First-principles data

1. SiC in P3m1, biaxially strained by +1.5% in the (0001) plane: DFT-PBE strain energy Es 8.169 meV atom⁻¹, half-trace of the in-plane stress tensor (compression negative) 8.152 GPa
2. Sn₂Si₄C₅Ge in P3m1, biaxially strained by +1.2% in the (10-10) plane: SevenNet-0 (machine-learned potential) strain energy Es 3.204 meV atom⁻¹, half-trace of the in-plane stress tensor (compression negative) 3.048 GPa
3. InGaAlSb₃ in Imm2, biaxially strained by -1% in the (100) plane: PET-OMat-S (machine-learned potential) strain energy Es 1.731 meV atom⁻¹, half-trace of the in-plane stress tensor (compression negative) -0.872 GPa
4. WMo₂C₃ in P-6m2, +2% strain along [1-100], no Poisson relaxation: PET-MAD-S 1.6 (machine-learned potential) strain energy Es 6.879 meV atom⁻¹, uniaxial stress (tension positive) 10.73 GPa
5. CoAl in R-3m, [11-20] axis strained uniaxially by -1.5%: SevenNet-0 (machine-learned potential) strain energy Es 0.947 meV atom⁻¹, uniaxial stress (tension positive) -1.687 GPa
6. Sr2TiNbO6 in P4/mmm, +3% biaxial strain in the (001) plane: PET-OMat-S (machine-learned potential) strain energy Es 24.00 meV atom⁻¹, half-trace of the in-plane stress tensor (compression negative) 9.316 GPa
7. In₃Ga₂AlP₆ in Cm, biaxially strained by +0.75% in the (001) plane: PET-OMAD-S (machine-learned potential) strain energy Es 0.793 meV atom⁻¹, half-trace of the in-plane stress tensor (compression negative) 0.755 GPa
8. Ti3CuAl2 in P2/m, +4.5% shear strain between [001] and [010]: PET-OMat-S (machine-learned potential) strain energy Es 5.365 meV atom⁻¹, shear stress 2.458 GPa
9. ordered Hf₀.₅Zr₀.₅S₂, free-standing 2D crystal, uniaxial Δa/a0 = +2.4%, with a the shortest lattice vector: CHGNet 0.3.0 (machine-learned potential) strain energy Es 2.654 meV atom⁻¹, uniaxial stress (tension positive) 0.935 N/m
10. Sn₄CuAu₃ in P-3m1, biaxially strained by +2% in the (0001) plane: PBE+D3 (remark: doubtful: it includes the strain energy of another functional's geometry) strain energy Es 19.09 meV atom⁻¹
11. Cd₃SeTe₂ in P3m1, +2% strain along [0001], no Poisson relaxation: bond-order (force field) strain energy Es 2.789 meV atom⁻¹, uniaxial stress (tension positive) 1.373 GPa
12. AuCuSn₂ in P3m1, [0001] axis strained uniaxially by -1%: DFT (LDA) (remark: doubtful) strain energy Es 1.065 meV atom⁻¹
13. ordered AlP₀.₂₅As₀.₇₅ in Cm, biaxially strained by -0.75% in the (001) plane: MACE-MPA-0+D3(BJ) (machine-learned potential) strain energy Es 0.928 meV atom⁻¹, half-trace of the in-plane stress tensor (compression negative) -0.900 GPa
14. TlGaPAs in Pmm2, biaxially strained by +1.5% in the (001) plane: DFT-PBE strain energy Es 2.939 meV atom⁻¹, half-trace of the in-plane stress tensor (compression negative) 1.190 GPa
15. ilmenite-type LiNbO₃, biaxially strained by +1.2% in the (0001) plane: PET-OMat-S (machine-learned potential) strain energy Es 2.891 meV atom⁻¹, half-trace of the in-plane stress tensor (compression negative) 3.285 GPa
16. anatase (TiO₂), biaxially strained by +2% in the (001) plane: DFT (LDA) strain energy Es 8.228 meV atom⁻¹, half-trace of the in-plane stress tensor (compression negative) 6.264 GPa
17. GaB₁₂C₂ in R-3m, [0001] axis strained uniaxially by -2.4%: MACE-MPA-0 (machine-learned potential) strain energy Es 6.247 meV atom⁻¹, uniaxial stress (tension positive) -10.92 GPa
18. ordered CdS₀.₅Se₀.₅ in P3m1, biaxially strained by -4.5% in the (0001) plane: DFT (LDA) strain energy Es 32.04 meV atom⁻¹, half-trace of the in-plane stress tensor (compression negative) -4.490 GPa
19. MgZn5O6 in P3m1, +1% uniaxial strain along [1-100]: DFT-PBEsol strain energy Es 0.333 meV atom⁻¹
20. SrCaRu₂O₆ in I-42m, +3% strain along [100], no Poisson relaxation: SevenNet-l3i5 (machine-learned potential) strain energy Es 7.098 meV atom⁻¹, uniaxial stress (tension positive) 6.195 GPa
21. Bi₂SbAsSe₃Te₃, free-standing 2D crystal, biaxial strain ε∥ = -1%: PET-OMat-S (machine-learned potential) strain energy Es 1.332 meV atom⁻¹, avg. in-plane σ2D (tension > 0) -0.705 N/m
22. Zr2Te3 in R-3, +1.5% uniaxial strain along [0001], other dimensions held: MACE-MPA-0 (machine-learned potential) strain energy Es 1.634 meV atom⁻¹, uniaxial stress (tension positive) 1.190 GPa
23. HfZrCl8 in P2, +1.5% biaxial strain in the (001) plane, other dimensions held: PET-OMAD-S+D3(BJ) (machine-learned potential) strain energy Es 1.355 meV atom⁻¹, half-trace of the in-plane stress tensor (compression negative) 0.531 GPa
24. Ti₄W₃IrSi₈ in Pm, +3% strain along [010], no Poisson relaxation: PET-MAD-S 1.6 (machine-learned potential) (remark: doubtful: it relaxed to a cell whose proportions differ from the given one's by over 8%) strain energy Es 8.199 meV atom⁻¹, uniaxial stress (tension positive) 5.824 GPa
25. Sr4SSe3 in R-3m, +1% uniaxial strain along [11-20]: PET-OMat-S (machine-learned potential) strain energy Es 0.609 meV atom⁻¹, uniaxial stress (tension positive) 0.627 GPa
26. InGa₃Al₂P₆ in P-4m2, biaxially strained by -2% in the (110) plane: PET-OMat-S (machine-learned potential) strain energy Es 6.681 meV atom⁻¹, half-trace of the in-plane stress tensor (compression negative) -2.526 GPa
27. ordered Ge₀.₅Si₂.₅N₄ in Pm, [001] axis strained uniaxially by +2.4%: GFN1-xTB (tight binding) strain energy Es 4.584 meV atom⁻¹, uniaxial stress (tension positive) 5.361 GPa
28. In₇Te₁₀ in R32, biaxially strained by -2.4% in the (11-20) plane: DFT-PBEsol strain energy Es 5.280 meV atom⁻¹, half-trace of the in-plane stress tensor (compression negative) -1.036 GPa
29. ordered Ge₀.₅Si₀.₅O₂ in C2, biaxially strained by +0.8% in the (001) plane: DFT (LDA) strain energy Es 0.091 meV atom⁻¹, half-trace of the in-plane stress tensor (compression negative) 0.496 GPa
30. cubic KTaO₃, biaxially strained by -3.6% in the (001) plane: SCAN strain energy Es 60.12 meV atom⁻¹, half-trace of the in-plane stress tensor (compression negative) -23.53 GPa
31. SnGeSeTe, free-standing 2D crystal, εxx = +3%, other strain components zero, x ∥ shortest lattice vector: rev-vdW-DF2 strain energy Es 4.675 meV atom⁻¹, uniaxial stress (tension positive) 2.116 N/m
32. ScInN2 in R-3m, +2.4% uniaxial strain along [1-100]: DFT (r2SCAN) strain energy Es 6.619 meV atom⁻¹, uniaxial stress (tension positive) 7.463 GPa